heavily silicon-doped BAs (F-43m, 1.1×10²¹ dopant atoms/cm³ on 3.12% of the boron sites) (periodic dopants in charge state q = 0, undoped lattice parameters from r2SCAN, w/o SOC) was studied in LAK on r2SCAN geometries (remark: not checked against measurements), where its number of conduction electrons per impurity atom equals 1.
Within DFT (r2SCAN), β-Ga<sub>2</sub>O<sub>3</sub> (C2/m) with 8.33% Re occupancy of the Ga sublattice (N_Re = 3.2×10²¹ cm⁻³) (periodic supercell, dopant charge state q = 0, site next to 6 O, undoped r2SCAN cell parameters, SOC not included) (remark: not checked against measurements; one dopant per cell can't show mixed charge states; dopant states pin the Fermi level, so the carrier count is an estimate) is found to have a number of conduction electrons per impurity atom of 0.13.
Within DFT (r2SCAN), F-43m ZnSe containing 3.4×10²⁰ cm⁻³ of Br_Se defects (1.56% of Se sites) (periodic dopants in charge state q = 0, undoped lattice parameters from r2SCAN, w/o SOC) (remark: not checked against measurements) is found to have a number of conduction electrons per impurity atom of 1.
F-43m AlAs containing 3.4×10²⁰ cm⁻³ of Si_Al defects (1.56% of Al sites) (periodic dopants in charge state q = 0, undoped lattice parameters from r2SCAN, w/o SOC) was studied in DFT (r2SCAN) (remark: not checked against measurements), where its number of conduction electrons per impurity atom equals 1.
cubic BN (F-43m) with Ge on 3.12% of the B sites (2.7×10²¹ cm⁻³) (periodic array of neutral dopants, at the undoped r2SCAN lattice, no spin-orbit coupling) was studied in HSE06 on r2SCAN geometries (remark: not checked against measurements), where its number of conduction electrons per impurity atom equals 1 and its calculated host E<sub>g</sub> without dopants equals 5.785 eV.
Within LAK on r2SCAN geometries, MgZnO<sub>2</sub> (Pmc2₁) with Si replacing 3.12% of the Mg atoms, a dopant density of 6.6×10²⁰ cm⁻³ (periodically doped ordered alloy, neutral impurities, r2SCAN cell parameters from before doping, excluding SOC) (remark: not checked against measurements) is found to have a number of conduction electrons per impurity atom of 2.
SnO<sub>2</sub> (P42/mnm) doped on the O site at an atomic ratio I/(I+O) of 2.08% (1.1×10²¹ cm⁻³) (neutral dopant superlattice, lattice fixed at the undoped r2SCAN value, C<sub>s</sub> site, without SOC) was studied in LAK on r2SCAN geometries (remark: not checked against measurements; another form is close in energy, and other methods may prefer it), where its number of conduction electrons per impurity atom equals 1.
Within LAK on r2SCAN geometries, heavily chlorine-doped ZnSe (F-43m, 1.4×10²¹ dopant atoms/cm³ on 6.25% of the selenium sites) (periodic dopants in charge state q = 0, undoped lattice parameters from r2SCAN, w/o SOC) (remark: not checked against measurements) is found to have a number of conduction electrons per impurity atom of 1.
substitutionally Ga-doped MgZnO<sub>2</sub> (Pmc21, 6.25% of Mg sites, 1.3×10²¹ cm⁻³) (periodically doped ordered alloy, neutral impurities, r2SCAN cell parameters from before doping, excluding SOC) was studied in HSE06 on r2SCAN geometries (remark: not checked against measurements), where its number of conduction electrons per impurity atom equals 1 and its calculated host E<sub>g</sub> without dopants equals 3.844 eV.
Within DFT (r2SCAN), cubic SrTiO<sub>3</sub>:H (Pm-3m) with H_O on 1.23% of O sites, 6.2×10²⁰ cm⁻³ (periodic dopants in charge state q = 0, undoped lattice parameters from r2SCAN, w/o SOC) (remark: not checked against measurements) is found to have a number of conduction electrons per impurity atom of 1.
Within LAK on r2SCAN geometries, W-doped InGaZnO<sub>4</sub> (R3m, 6.25% of Zn sites, 7.7×10²⁰ cm⁻³) (Ga, Zn in separate layers, ordered array of neutral dopants, undoped-host r2SCAN cell, site point group 3m, SOC off) (remark: not checked against measurements; one dopant per cell can't show mixed charge states) is found to have a number of conduction electrons per impurity atom of 2.
Within LAK on r2SCAN geometries, AlP (F-43m) with S on 1.56% of the P sites (3.8×10²⁰ cm⁻³) (periodic array of neutral dopants, at the undoped r2SCAN lattice, no spin-orbit coupling) (remark: not checked against measurements) is found to have a number of conduction electrons per impurity atom of 1.
Within LAK on r2SCAN geometries, InGaZnO4 (R3m) with I on 1.56% of the O sites (7.7×10²⁰ cm⁻³) (crystal with Ga and Zn in separate layers, periodic array of neutral dopants, site beside 1 Ga and 3 Zn, at the undoped r2SCAN lattice, no spin-orbit coupling) (remark: not checked against measurements) is found to have a number of conduction electrons per impurity atom of 1.
GaN (P63mc) with Zr on 2.78% of the Ga sites (1.2×10²¹ cm⁻³) (periodic array of neutral dopants, at the undoped r2SCAN lattice, no spin-orbit coupling) was studied in DFT (r2SCAN) (remark: not checked against measurements), where its number of conduction electrons per impurity atom equals 1.
Within HSE06 on r2SCAN geometries, F-43m InSb containing 4.5×10²⁰ cm⁻³ of Ge_In defects (3.12% of In sites) (periodic doping, neutral charge state, lattice vectors held at pristine r2SCAN+rVV10 values, SOC off) (remark: not checked against measurements) is found to have a number of conduction electrons per impurity atom of 1 and a calculated host E<sub>g</sub> without dopants of 0.323 eV.